{"formula": "Li7TcO6", "sg": "R3, No. 146", "xc": "r2SCAN", "local magnetic moment on Tc [μB]": 1.08}
{"formula": "Cu2CrO4", "sg": "I41/amd, No. 141", "xc": "r2SCAN+U", "local magnetic moment on Cu [μB]": 0.64, "local magnetic moment on Cr [μB]": -1.41, "local magnetic moment on O [μB]": 0.11}
{"formula": "VCr2Si6", "sg": "C222, No. 21", "xc": "r2SCAN", "local magnetic moment on V [μB]": 0.20, "local magnetic moment on Cr [μB]": 0.44}
{"formula": "ScTi5Ga6", "sg": "C2/m", "xc": "r2SCAN", "local magnetic moment on Sc [μB]": 0.32}
{"formula": "K2PaU2S6", "sg": "C2/m, No. 12", "xc": "r2SCAN+rVV10", "local magnetic moment on Pa [μB]": 1.01, "local magnetic moment on U [μB]": 2.47}
{"formula": "KLi6ZrO6", "sg": "R-3m, No. 166", "xc": "r2SCAN", "local magnetic moment on O [μB]": 0.16}
{"formula": "YFe4P2", "sg": "P42/mnm, No. 136", "xc": "r2SCAN", "local magnetic moment on Y [μB]": -0.13, "local magnetic moment on Fe [μB]": 2.70}
{"formula": "Li2USnCl8", "sg": "P-1", "xc": "r2SCAN+U", "local magnetic moment on U [μB]": 1.87}
{"formula": "RhIrTaO6", "sg": "P42nm, No. 102", "xc": "r2SCAN", "local magnetic moment on Rh [μB]": 0.12, "local magnetic moment on Ir [μB]": 0.35}
{"formula": "VRh2Zn", "sg": "P4/mmm, No. 123", "xc": "r2SCAN", "local magnetic moment on V [μB]": 1.10, "local magnetic moment on Rh [μB]": -0.06}
{"formula": "Fe2Pd7", "sg": "Fmmm", "xc": "r2SCAN", "local magnetic moment on Fe [μB]": 3.54}
{"formula": "CoCrO4", "sg": "I41md", "xc": "r2SCAN+U", "local magnetic moment on Co [μB]": -0.21, "local magnetic moment on Cr [μB]": 1.68}
{"formula": "BaMg2RhGa", "sg": "P4/mmm, No. 123", "xc": "r2SCAN", "local magnetic moment on Ba [μB]": 0.08, "local magnetic moment on Rh [μB]": 0.04}
{"formula": "KTi2Cl6", "sg": "C2/m", "xc": "r2SCAN+U+rVV10", "local magnetic moment on Ti [μB]": 1.20}
{"formula": "Nb2Fe5GaB2", "sg": "P4/mbm, No. 127", "xc": "r2SCAN", "local magnetic moment on Nb [μB]": -0.04}
{"formula": "WCr3", "sg": "Fm-3m, No. 225", "xc": "r2SCAN", "local magnetic moment on W [μB]": -0.72}
{"formula": "MnTaS4", "sg": "P2/m, No. 10", "xc": "r2SCAN+rVV10", "local magnetic moment on Mn [μB]": 3.53, "local magnetic moment on Ta [μB]": 0.15}
{"formula": "MoCoNi4", "sg": "C2/m, No. 12", "xc": "r2SCAN", "local magnetic moment on Mo [μB]": 0.07, "local magnetic moment on Co [μB]": 1.95}
{"formula": "SrCa2P", "sg": "R-3m, No. 166", "xc": "r2SCAN+rVV10", "local magnetic moment on Sr [μB]": 0.09, "local magnetic moment on Ca [μB]": 0.04, "local magnetic moment on P [μB]": 0.06}
{"formula": "LaEuPt2", "sg": "Amm2", "xc": "r2SCAN", "local magnetic moment on La [μB]": 0.05, "local magnetic moment on Eu [μB]": 6.73}
{"formula": "Zr2V3Si", "sg": "P63/mmc, No. 194", "xc": "r2SCAN", "local magnetic moment on Zr [μB]": -0.04}
{"formula": "CeCuOS", "sg": "P4/nmm, No. 129", "xc": "r2SCAN", "local magnetic moment on Ce [μB]": 0.92}
{"formula": "PbNpZrO6", "sg": "P-31c, No. 163", "xc": "r2SCAN", "local magnetic moment on Np [μB]": 1.02, "local magnetic moment on O [μB]": -0.04}
{"formula": "Li2GdScF8", "sg": "I-4, No. 82", "xc": "r2SCAN", "local magnetic moment on Gd [μB]": 6.86}